First-principles data

We ran r2SCAN on intermetallic LaCoZn2Ga (P4/mmm, No. 123) and found that its lanthanum 5d occupation number per atom is 2.7, its mean energy of the filled lanthanum 5d states measured from the Fermi level is -2.21 eV, its lanthanum 4f occupation number per atom is 0.2, its mean energy of the filled lanthanum 4f states measured from the Fermi level is -1.73 eV, its cobalt 3d occupation number per atom is 8.1 and its mean energy of the filled cobalt 3d states measured from the Fermi level is -1.88 eV.